Computed values

Within PBEsol, CaFeSi2O6 (C2/c) (-1% biaxial strain in the (100) plane) (remark: doubtful: the gap is so narrow that the bands may be inverted) is found to have a directional harmonic mean hole mass ⟨1/m_h*⟩⁻¹ of 2.773 mₑ.
rutile SnO2 (P4_2/mnm) (-2% (001) biaxial strain) was studied in GLLB-SC, where its directional harmonic mean hole mass ⟨1/m_h*⟩⁻¹ equals 1.662 mₑ.
Within revPBE, GaInAl2N4 (P4/mmm) (under 2 GPa) (remark: doubtful) is found to have a directional harmonic mean hole mass ⟨1/m_h*⟩⁻¹ of 0.460 mₑ.
Within LDA, Sn2S3Se (Pmc2_1) ([010] axis strained uniaxially by +1.2%) (remark: doubtful) is found to have a directional harmonic mean hole mass ⟨1/m_h*⟩⁻¹ of 0.666 mₑ.
NaBiTiSnO6 (R3) was studied in SCAN, where its directional harmonic mean hole mass ⟨1/m_h*⟩⁻¹ equals 1.542 mₑ.
Within PBE, LiHgPO4 (Pnma) is found to have a directional harmonic mean hole mass ⟨1/m_h*⟩⁻¹ of 1.810 mₑ.
Within PBEsol, defect chalcopyrite CdAl2S4 (remark: doubtful) is found to have a directional harmonic mean hole mass ⟨1/m_h*⟩⁻¹ of 1.990 mₑ.
Within PW91, Lu2ScAlO6 (P4/mmm) is found to have a directional harmonic mean hole mass ⟨1/m_h*⟩⁻¹ of 0.856 mₑ.
Within r2SCAN, ScInGa2O6 (R3) (+2.25% biaxial strain in the (0001) plane) (remark: doubtful) is found to have a directional harmonic mean hole mass ⟨1/m_h*⟩⁻¹ of 2.050 mₑ.
wurtzite AlP (P63mc) (on the lattice of GaP) was studied in PBEsol, where its directional harmonic mean hole mass ⟨1/m_h*⟩⁻¹ equals 0.425 mₑ.
LuScO3 (P3m1) was studied in r2SCAN, where its directional harmonic mean hole mass ⟨1/m_h*⟩⁻¹ equals 0.911 mₑ.
Within PBE, Rb2KInF6 (Fm-3m) is found to have a directional harmonic mean hole mass ⟨1/m_h*⟩⁻¹ of 2.194 mₑ.
ZnTiWO6 (Cm) ([100] axis strained uniaxially by +1%) was studied in LDA (remark: doubtful), where its directional harmonic mean hole mass ⟨1/m_h*⟩⁻¹ equals 1.774 mₑ.
Within PBE, Cd2SnGeO6 (R3) (+0.5% (0001) biaxial strain) is found to have a directional harmonic mean hole mass ⟨1/m_h*⟩⁻¹ of 2.135 mₑ, a ΔE vs. the undeformed cell of 0.536 meV per atom and a mean in-plane stress σ_∥ (positive = tensile) of 1.648 GPa.
BaCaMg4P4 (P2/m) (+1% (100) biaxial strain) was studied in PBE+D3, where its directional harmonic mean hole mass ⟨1/m_h*⟩⁻¹ equals 0.304 mₑ.
Within r2SCAN, BN (P6_3/mmc) ((0001) in-plane biaxial strain of +3.6%, no out-of-plane cell relaxation) (remark: doubtful) is found to have a directional harmonic mean hole mass ⟨1/m_h*⟩⁻¹ of 1.320 mₑ.